{"formula": "zincblende zinc telluride", "case": "substitutional arsenic impurity at the tellurium site, 1E20 defects/cc, defect charge -1, free-carrier scattering off", "xc": "PBEsol (partly with r2SCAN force constants) + T-matrix and Boltzmann transport", "remark": "the same calculation in r2SCAN missed its lab check on dopants that give free carriers; the defect's scattering is probably a little low", "κph at room temperature for a 20 nm phonon-boundary scattering length [W/mK]": 2.72, "κph at room temperature for a 100 nm phonon-boundary scattering length [W/mK]": 5.81, "κph at room temperature for a 1000 nm phonon-boundary scattering length [W/mK]": 12.3}
{"formula": "hydroxylated α-cristobalite SiO2(101) (single silanols, 4.9 OH/nm²)", "case": "band of the Si-O stretch of OH bonded to Si (one mode per cell) at the reacting site after the step O-H* + Hf(NEt2)4 → O-Hf(NEt2)3* + HNEt2, 1.6 nm² per periodic cell", "xc": "rev-vdW-DF2", "remark": "the product may have lower forms", "bond length averaged over the stretching bonds [Å]": 1.621}
{"formula": "ZrO2(001) (monoclinic, clean surface)", "case": "C atom (in C2H5O; bonded to 2 H, O and C) of reacted EtOH (split into C2H5O (on Zr) and H (on O)), adsorbed at an areal density of 0.93/nm²", "xc": "PBEsol ΔSCF on r2SCAN+rVV10 geometries", "remark": "its lab check passed, but had no case like this; the surface is metastable, as it has a lower form; other products may be lower", "EB(C 1s) (adsorbate-free surface E_vac = 0, calibrated to one experimental line) [eV]": 291.64}
{"formula": "HfN (hafnium(III) nitride)", "sg": "Fm-3m", "case": "isolated [110] nanowire with a diameter of 0.8 nm, made, 14 atoms per unit cell, composition Hf7N7", "xc": "PBEsol on rescaled r2SCAN geometries", "density of states at the Fermi level [states/(eV atom)]": 0.491}
{"formula": "gas-phase abstraction Pt(CH3)2(cod) + O → Pt(cyclo[CH2CH2CHCHCH2CHCHCH])(CH3)2 + OH", "case": "cod: 1,5-cyclooctadiene", "xc": "PW6B95-D3(BJ)//ωB97X-D3(BJ)", "remark": "the same calculation in ωB97M-V missed its lab check on activation energies", "transition-state enthalpy relative to the separated reactants at 298 K for the triplet pathway [kJ mol⁻¹]": -40.5}
{"formula": "In-Zn-O in the amorphous phase (In:Zn at. ratio 1:2)", "case": "O atom (bonded to 2 In and 1 Zn at 2.02 to 2.20 Å), no defects, quench #7", "xc": "r2SCAN with semicore states", "remark": "such values missed their lab check; a learned potential made the glass", "¹⁷O NMR quadrupolar coupling parameter C_Q [MHz]": 3.34}
{"formula": "AlN with dual cation substitution by Mg (8.33%) and Hf (8.33%) in the layered-hexagonal (h-BN-type) phase, layers held planar", "case": "wz (0001) in-plane lattice, ε∥ = +1%, 1 SQS, Al40Mg4Hf4N48", "xc": "r2SCAN", "remark": "not checked against measurements", "lattice parameter a [Å]": 3.207, "lattice parameter c [Å]": 4.432}
{"formula": "amorphous Al2O3 with 7.2 F per nm²", "case": "etch step *AlF2 + *O + HF(g) + H2O(g) → *AlF2-F + *O-H + H2O(g), where F is shared with Al (HF splitting its H-F bond over AlF2 and O, with H2O as the proton's relay), at a site with one Al that starts bonded to F at 1.65, F at 1.72, O at 1.79 and O at 1.82 Å, 1.11 nm² cell", "xc": "r2SCAN+rVV10", "remark": "one patch of a glass that a learned potential made; one site of one small amorphous model; other bonds change too; the surface is metastable, as it has a lower form", "theoretical Eg (thin slab with surface states, after the step, any gaseous product desorbed) [eV]": 4.57}
{"formula": "sphalerite (zinc monosulfide)", "case": "substitutional arsenic impurity at the zinc site, chemical potentials referenced to the elemental phases", "xc": "HSE06", "remark": "not checked against measurements", "E_f(q = -1, EF = E_VBM) [eV]": 6.75}
{"formula": "In-Ga-O in the amorphous phase (In:Ga at. ratio 1:2)", "case": "In atom (bonded to 5 O; to 6 O without the defect; 2.90 Å from the defect) at interstitial H (charge -1; as a hydroxyl; nearest metals Ga at 2.5 Å, In at 2.6 Å, Ga at 2.8 Å, In at 2.9 Å and Ga at 2.9 Å)", "xc": "LAK on r2SCAN geometries", "remark": "such values missed their lab check, which had only other elements; a learned potential made the glass; metals trap two of the electrons, and in HSE06 such forms are almost never as stable as charge +1; includes a lasting rearrangement of the glass", "¹¹⁵In C_Q [MHz]": 160}
{"formula": "F at a regular Si–Si bond near the interface of SiO2 on Si0.75Ge0.25(001) held at the Si lattice constant by strain", "case": "within Si0.75Ge0.25, 1.6 Å from interface no. 1", "xc": "r2SCAN", "remark": "one site in one model; not checked against measurements", "ΔE(passivation) with F2 molecules as the source or sink of atoms, for εF at midgap in Si0.75Ge0.25 (negative values exothermic) [eV]": -3.03, "passivation energy using HF, liberating 1/2 H2, negative when exothermic, with EF at gap centre of Si0.75Ge0.25 [eV]": -0.21}
{"formula": "Rh (elemental rhodium)", "sg": "Fm-3m", "case": "indium atoms randomly occupying rhodium lattice sites, 2.9 defects per 100 lattice sites", "xc": "PBEsol", "atomic RMSD from ideal lattice sites [Å]": 0.04, "largest principal strain against the perfect crystal at equal volume, in any cell, uncertain by up to 2 points [%]": 0.1}